Calculated properties

Within PBEsol, Mg_Ni at the NiAl(110)/α-quartz SiO2(0001) coincidence interface with O-terminated SiO2 (one solute atom per 1.74 nm², matched at 15:8 surface cells, rotated by 30°, SiO2 strained by 2.9% and 0.8%) (remark: not checked against measurements; an idealized interface, with no sites tried inside the SiO2; the partner has distorted; the solute relaxes over 1 Å off that site) is found to have a minimum segregation energy over all sites, relative to a substitutional site in bulk NiAl (negative if bound) of -3.17 eV.

Within PBEsol, interstitial Mn in zinc-blende GaAs in F-43m (in the lowest form on its migration path) (remark: a rival form or path lies close; the same calculation in r2SCAN missed its lab check) is found to have an algebraically smallest eigenvalue of Pij, the elastic dipole tensor, in the +1 charge state with EF at the valence-band edge (positive if the crystal expands) of 4.1 eV, an elastic dipole P_mid (intermediate eigenvalue, positive for outward expansion of the crystal), charge +1, EF = VBM of 5.9 eV and a highest principal component of the elastic dipole tensor, P_max (charge state +1, Fermi level at the valence band maximum, positive for expansion of the host) of 7.9 eV.

Within B3LYP-D4/C-PCM, the first transition state encountered when HF and H3O⁺ jointly cleave the Ga-N bond of Ga(OH)2(H2O)-NHGa(OH)2(H2O) (a cluster representing GaN) in aqueous solution (3 further explicit waters, etchant at 1 mol/L, its parts already together, a path on which the metal first binds the new group; at this point: Ga-F forms) is found to have a magnitude of the imaginary vibrational frequency of 101 cm^-1.

Within r2SCAN-D4//ωB97X-D3(BJ), the gas-phase conversion of SiH(CH3)3 to Si(CH3)3(SCH3) via protonolysis by CH3SH with release of H2 is found to have an enthalpy of reaction at 298 K of -58.4 kJ/mol.

The point defect Cr(i) in t-Te (with the pure elements as reservoirs) was studied in HSE06 (remark: an unsure finite-size correction; a lower state may be missing; a hybrid suits this metal reservoir poorly; not checked against measurements), where its formation energy for EF in the middle of the band gap equals 0.35 eV and its formation energy at the VBM for charge state +2 equals -0.11 eV.

A C atom (in C2H6In; bonded to 3 H and In; C-In 2.18 Å) of the adsorbed product of the step O-H* + InMe3 → O-InMe2* + CH4 on hydroxyl-terminated bixbyite Y2O3(111) with 3.1 bridging OH groups per square nanometer (coverage 0.52 per nm²) was studied in PBEsol ΔSCF on r2SCAN+rVV10 geometries (remark: not checked against measurements; the product may have lower forms), where its C 1s CLS (ref.: C bonded to 3 H and In in InMe3 gas) equals -1.18 eV.

Within RPBE on r2SCAN geometries, Zr migration by the vacancy mechanism in NbSi2 in P6222 (on Nb's site, paired with a vacancy of Nb) (remark: not checked against measurements) is found to have a solute–vacancy binding energy (positive = attractive) of 0.12 eV.

the elementary step *SiHN(C(CH3)(NCH(CH3)2))(CH(CH3)2) → *iPr-amd + *SiH on CoSi2(110) (Co/Si-terminated) (iPr-amd: N,N'-diisopropylacetamidinate) was studied in harmonic transition-state theory on rev-vdW-DF2 (remark: this method missed its lab check on barriers; the barrier may be too low, as DFT didn't follow the whole path), where its log10 of the forward rate coefficient in s⁻¹ at 200 °C equals 7.6, its log10 of the forward rate coefficient in s⁻¹ at 300 °C equals 8.7, its log10 of the forward rate coefficient in s⁻¹ at 400 °C equals 9.4 and its log10 of the reverse rate constant in s⁻¹ at 300 °C, per site at unit coverages equals 3.0.

The Mg(Zn)-Si(Zn) associate in zincite (ZnO) (charge +2, Cs symmetry, local vibrational mode: the 2nd highest of 9 found about its light atoms) was studied in RPBE at r2SCAN's lattice (remark: its lab check passed, but had no case like this; further local modes may be missing), where its harmonic frequency equals 828 cm^-1.

the reaction Cu(P(CH3)3)(acac)(g) + 3/2 [AlCl3]2(g) + 7/2 H2(g) → CuAl2(s) + Al(acac)Cl2(g) + P(CH3)3(g) + 7 HCl(g) (acac: acetylacetonate) was studied in CCSD(T) with measured sublimation enthalpies and rev-vdW-DF2's formation energy of the solid, where its ΔH(298 K) of reaction equals 6.43 eV.

the reaction of the F⁻ anion with Hf(OH)3–OHf(OH)3 (model compound for HfO2) that cleaves the Hf–O linkage in water (4 further explicit waters, etchant at 1 mol/L, a path on which the metal first binds the new group) was studied in PBE0-D3(BJ)/SMD//B3LYP-D4 (remark: this method missed its lab check; includes the metal's uptake of water; the metal may hold too few waters; forms with a further bridge, which can be much lower, were left out), where its ΔGRC relative to isolated reactants (T = 25 °C) equals -73.3 kJ/mol, its ΔG_TS1 relative to the sum of the isolated reactants (Hf–F bond making, T = 25 °C) equals -41.7 kJ/mol, its ΔG of the intermediate vs. separated reactants (bond intact, new ligand other than H2O on the metal, 25 °C) equals -114.2 kJ/mol, its Gibbs free energy of TS2 (Hf–O bond cleavage) relative to the separated reactants at 25 °C equals -57.3 kJ/mol and its Gibbs free energy of the product complex relative to the separated reactants at 25 °C equals -95.7 kJ/mol.

The reaction O-Ni(EtCp)* + H2O → O-Ni(OH)* + EtCpH (co-reactant's ligand exchange; following O-H* + Ni(EtCp)2 → O-Ni(EtCp)* + EtCpH; the grafted Ni is bonded to one O and one OH of the surface) on α-cristobalite SiO2(101) with 4.9 single Si-OH groups per nm² (1.63 nm² cell) was studied in r2SCAN+rVV10 (remark: not checked against measurements), where its reactant adsorption energy (negative if bound) equals -0.85 eV, its energy change on going from the separated reactants to the separated products equals 0.90 eV, its E_rxn with the gaseous product still adsorbed, relative to the separated reactants equals -0.03 eV and its desorption energy of the volatile product equals 0.93 eV.